Computed values

## In3Ga2As2P3 (space group R3m, rhombohedral)
AM05 results
remark: doubtful: it includes the strain energy of another functional's geometry
formation energy per atom: -0.2 eV/atom

## ullmannite-type IrBiTe
DFT (PBEsol) results
formation energy per atom: -0.2 eV/atom

## Pb3ZnSe4 (lead zinc selenide) (space group P4/mmm, tetragonal)
r2SCAN+SOC results
formation energy per atom: -0.5 eV/atom

## Zn4TaPN6 (space group Cm)
hybrid DFT (HSE06) results
formation energy per atom: -0.5 eV/atom

## KNaCa2F2Br4 (space group Amm2, orthorhombic)
DFT (PBEsol) results
formation energy per atom: -2.5 eV/atom

## K2PbBiSb (potassium lead bismuth antimonide) (space group Ima2, orthorhombic)
DFT (PBEsol) results
formation energy per atom: -0.2 eV/atom

## strontium metatantalate (space group P4/mmm, tetragonal)
DFT (PBEsol) results
formation energy per atom: -3.1 eV/atom

## LaBr2I (space group R-3m, rhombohedral)
rVV10 results
formation energy per atom: -2.0 eV/atom

## BeAu2Br4 (beryllium gold bromide) (space group I-42m, tetragonal)
PET-OMAD-S (machine-learned potential) results
formation energy per atom: -0.4 eV/atom

## AlInB2PAs3 (space group Cm, monoclinic)
DFT (PBEsol) results
formation energy per atom: 0.0 eV/atom

## Hf2TaN2 (hafnium tantalum nitride) (space group R3m, rhombohedral)
DFT (PBEsol) results
formation energy per atom: -1.2 eV/atom

## TlPS2Se2 (space group C2, monoclinic)
DFT (PBEsol) results
formation energy per atom: -0.2 eV/atom

## Ag2InGaTeSe3 (space group P1, triclinic)
MACE-MPA-0 (machine-learned potential) results
formation energy per atom: -0.4 eV/atom

## Ba2Pd3 (space group Immm)
MACE-MPA-0 (machine-learned potential) results
formation energy per atom: -0.5 eV/atom

## TiRuCN (space group Pmm2, orthorhombic)
RPA@r2SCAN results
formation energy per atom: -0.1 eV/atom

## Cs2AgGaCl6 (cesium silver gallium chloride) (space group Fm-3m, cubic)
DFT (PBEsol) results
formation energy per atom: -1.4 eV/atom